- silicon, Au at a substitutional site, charge -1, atom: Si with 3 Si at 2.31 to 2.35 Å and 1 Au at 2.38 Å, 2.4 Å from the defect: r2SCAN ΔSCF (remark: such values missed their lab check; the ground state's spin is unsure; one k-point can split like atoms by about 0.3 eV; the frozen core may make Si's shifts 10 to 20% too large) EB(Si 2p) − EB(Si 2p, perfect crystal) -0.81 eV, initial-state term of ΔEB(Si 2p) (defective minus perfect crystal) -0.66 eV, final-state relaxation contribution to the Si 2p BE shift from the perfect-lattice value -0.15 eV
- clean (0001)-oriented α-Al2O3 slab, reaction Al* + 3 HCl(g) + CO(g) → Al vacancy holding 3 H + AlCl3(CO)(g) at a top Al atom (originally bonded to 3 O), lateral cell area of 1.37 nm²: r2SCAN+rVV10 (remark: not checked against measurements) ΔE_overall per atom removed -2.00 eV
- amorphous indium zinc oxide with an atomic In:Zn ratio of 1:2, O atom (bonded to 2 In and 2 Zn; 2.84 Å from the defect) at interstitial H (charge +1; as a hydroxyl; nearest metals Zn at 2.5 Å, Zn at 2.6 Å, In at 2.6 Å, In at 2.6 Å and Zn at 2.8 Å): HSE06 on r2SCAN geometries (remark: such values missed their lab check; a learned potential made the glass) nuclear quadrupole coupling constant C_Q of ¹⁷O 2.78 MHz
- zinc-blende GaAs (F-43m), Cr on Ga's site, charge -1, 4 unpaired electrons: r2SCAN (remark: rough, as its electronic state depends on the k-points) distance of the chromium atom from its nominal lattice position 0.05 Å
- Si at the Σ5 (001) twist grain boundary in fcc Rh, substituting for Rh, 1.38 solute atoms per nm²: PBEsol + Landauer transport (remark: the same calculation in r2SCAN missed its lab check on pure metals' clean boundaries; may not be converged) excess specific resistance relative to the clean boundary 0.011 fΩ m², ASR (area-specific resistance) 0.432 fΩ m², mean electron reflection probability 50.6 %, Landauer conductance divided by cross-sectional area 1.170 ×10¹⁵ S/m²
- CCHCHCO* → CCCHCO* + H* on Mo(110): RPBE//rev-vdW-DF2 activation energy from the adsorbed reactant 1.17 eV
- pristine RuAl(110), surface Ru atom (bonded to 6 Al and 4 Ru, and to Cl of the adsorbate; level with the adsorbate-free surface's top heavy atom; one of 2 alike) beside reacted SOCl2 (split into OS (on Al and Ru) and 2 × Cl (on Al and Ru)), adsorbate coverage of 1.00 per nm²: RPBE ΔSCF on r2SCAN+rVV10 geometries (remark: its lab check passed, but had no case like this; its calibration, in a metal, may not carry over; other products may be lower) ruthenium 3d5/2 electron binding energy below the Fermi level after calibration against a single experimental peak 278.68 eV
- the gas-phase dissociative ionization e⁻ + GeFCl → GeCl⁺ + F + 2 e⁻: B2GP-PLYP-D3(BJ)//ωB97X-D3(BJ) (remark: not checked against measurements) thermodynamic threshold energy at 0 K 12.76 eV
- gaseous Nb(NEt2)2, name: bis(diethylamido)niobium: B2GP-PLYP-D3(BJ)//ωB97X-D3(BJ) (remark: not checked against measurements; spin-contaminated) AEA 0.02 eV, vertical detachment energy of the anion 0.02 eV
- a-SiO2 with a free-OH surface coverage of 1.4 groups/nm², etch step (*O)3SiF + HF(g) → (*O)2SiF2 + *OH (HF breaking the Si-O back bond, with a neighbouring group of the surface as the proton's relay), reacting Si: initial d(Si-F) = 1.58 Å, d(Si-O) = 1.62, 1.64, 1.66 Å, 1.62 Å bond broken, 1.45 nm² supercell: HSE06-D3(BJ)//r2SCAN+rVV10 with a ωB97M-V cluster correction (remark: not checked against measurements; one patch of a glass that a learned potential made; one site of one small amorphous model; the surface is metastable, as it has a lower form) binding energy of the reactant to the surface (negative if bound) -0.38 eV, product energy minus the sum of the isolated reactant energies -1.21 eV
- clean Ru(0001) surface, reaction C7H5O* + H2O → benzaldehyde + OH* at a full inhibitor layer of benzaldehyde (bound by benzaldehyde → C7H5O* + ½ H2; 2.5 per nm²), lateral cell area: 1.57 nm²: optB88-vdW//r2SCAN+rVV10 (remark: r2SCAN+rVV10 missed its lab check on layers' densities and losses) transition-state energy relative to the separated reactants 0.62 eV, reaction energy with the products still adsorbed, referenced to the separated reactants -1.04 eV, reaction energy from the separated reactants to the separated products 2.04 eV, energy cost of desorbing the volatile by-product 3.08 eV
- cleavage of the Si–N bond of the silicon nitride cluster model Si(NH2)2F-NHSiH3 by HF in aqueous solution, 4 extra explicit H2O, [etchant] = 1 M, associative pathway: ωB97M-V/C-PCM//B3LYP-D4 (remark: this method missed its lab check) free energy of adduct intermediate IM3 with respect to the isolated reactants at 25 °C -73.7 kJ mol⁻¹, Gibbs free energy change from the separated reactants to the fourth intermediate (an adduct) at 25 °C -26.0 kJ mol⁻¹, Gibbs free energy at 25 °C of adduct intermediate Int5 referenced to the infinitely separated reactants -25.3 kJ mol⁻¹, Gibbs energy ΔG of transition state 6 (silicon–nitrogen bond cleavage) at 25 °C referenced to the reactants at infinite separation -20.1 kJ mol⁻¹, G(product complex) − G(separated reactants) at 25 °C -67.7 kJ mol⁻¹
- AlMe3 adsorbed on chlorinated monoclinic HfO2(-111), with 2.3 terminal Cl and 6.9 bridging Cl per nm², molecular adsorbate, areal density 0.76 nm⁻²: ωB97M-V//r2SCAN+rVV10 (remark: not checked against measurements; counts from the monomer, though the vapour can be largely dimers) binding energy to the surface (negative if bound) -0.65 eV
- polar orthorhombic (Pca21) ZrO2 with Sr on 3.12% of the cation sites and compensating vacancies on 1.56% of the O sites, (111) film at 0% biaxial strain, one quasi-random Zr31SrO63 cell, single domain, axis 1 the long one and 3 along the polarization as counted from fluorite: r2SCAN (remark: not checked against measurements) effective d33 of a film clamped by its substrate, along the film normal -3.11 pm/V
- SiH3(NiPr2) adsorbed at the bare (110) facet of InP, molecular adsorbate, areal density 0.68 nm⁻²: r2SCAN+rVV10 Bader net charge on the adsorbed molecule or its fragments 0.02 e, shift in the local vacuum level above the surface upon adsorption -0.79 eV
- an O vacancy near the interface of Al2O3 on GaN(0001), 4.7 Å into the amorphous Al2O3 from interface 2, the N face, (000-1), of GaN against Al2O3, at a site bonded to 3 Al: HSE06 (remark: one site in one model; shallow levels aren't counted; includes a wider rearrangement of the stack; a lower structure may be missing) most stable defect charge state with the Fermi energy at the valence-band maximum of GaN 2 e, stable charge state at the CBM of GaN 0.00 e
- cation-deficient wurtzite Al0.75Sc0.25N with 2.08% of cation sites vacant to compensate Zr on 6.25% of cation sites, (0001) film, equibiaxial strain +3%, one SQS realization (Al32Sc12Zr3N48), single polarization domain: LDA (remark: not checked against measurements; functionals disagree widely) piezoelectric stress coefficient e33 3.91 C/m2
- CaPd5 (P6/mmm): LAK (remark: not checked against measurements) ballistic-limit conductance per cross-sectional area, current crossing the (0001) plane 0.873 ×10¹⁵ S/m², ballistic-limit conductance per cross-sectional area, current crossing the (10-10) plane 0.593 ×10¹⁵ S/m², ballistic-limit conductance per cross-sectional area, current crossing the (11-20) plane 0.606 ×10¹⁵ S/m², ballistic-limit conductance per cross-sectional area, current crossing the (10-11) plane 0.841 ×10¹⁵ S/m², mean ballistic G/A, averaged over all planes 0.757 ×10¹⁵ S/m²
- Li2PdH2 (I4/mmm), r²SCAN geometry: PBEsol ballistic-limit conductance per cross-sectional area, current crossing the (001) plane 0.0691 ×10¹⁵ S/m², ballistic-limit conductance per cross-sectional area, current crossing the (100) plane 0.273 ×10¹⁵ S/m², ballistic-limit conductance per cross-sectional area, current crossing the (110) plane 0.274 ×10¹⁵ S/m², ballistic-limit conductance per cross-sectional area, current crossing the (101) plane 0.262 ×10¹⁵ S/m², ballistic-limit conductance per cross-sectional area, current crossing the (111) plane 0.269 ×10¹⁵ S/m²
- O vacancy near the amorphous Al2O3/amorphous InGaZnO4 interface, 2.5 Å from interface 2 in a-InGaZnO4, coordinated by 1 Ga, 2 In and 1 Zn, EF at the a-InGaZnO4 VBM, chemical potential referenced to O2 molecules: HISS (remark: one site in one model; a nearby site is lower; a lower state of another sort isn't counted; not checked against measurements) formation energy (q = +1) 2.09 eV
- gas-phase dissociative ionization e⁻ + TeCl(NEtMe) → TeCl⁺ + NEtMe + 2 e⁻: ωB97M-V//ωB97X-D3(BJ) (remark: not checked against measurements) thermodynamic threshold energy at 0 K 10.79 eV
- SiF3 on (131)-oriented C54 TiSi2 with a mixed Si/Ti terminating layer (crystal axes chosen so that a < b < c): rev-vdW-DF2 net adsorbate charge (Bader partitioning of the electron density) -0.58 e, ΔΦ_ads at an area of 1.11 nm² per adsorbate 0.59 eV, maximum harmonic vibrational wavenumber of the adsorbate 800 cm-1
- Zr3O (R32), r²SCAN geometry: HSE06 vF (Fermi-surface average) 3.09 ×10⁵ m/s
- Al(111) + 21.8 H/nm² (adsorbed on the bare surface), lateral cell area of 0.83 nm²: r2SCAN+rVV10 (remark: a rebuilt layer, which a real surface needn't reach; from a provisional projection) initial (pre-modification) average ICOHP of the surviving Al–Al back bonds of a lifted surface Al that gains 6 H from the added atoms -2.21 eV, average ICOHP per intact back bond to Al on the modified surface (raised surface Al coordinated by 6 added H) -0.61 eV